rhombohedral Ag8SF6 [No. 148], electrons | r²SCAN+SOC (remark: The undoped crystal's own electrons and holes change the coefficient by 10 μV/K or more up to 10¹⁹ per cm³ at 600 K and up to 10¹⁹ at 900 K, and the second set's often at heavier doping and lower temperature too. Those values hang on the gap, and on giving electrons and holes the same relaxation time. r2SCAN usually makes a gap too narrow. HSE06 gives these bands a gap of 1.08 eV) | S at carrier concentration 1e+18 cm⁻³ and T = 300 K: -366 uV/K | S at carrier concentration 1e+19 cm⁻³ and T = 300 K: -183 uV/K | S at carrier concentration 1e+20 cm⁻³ and T = 300 K: -57 uV/K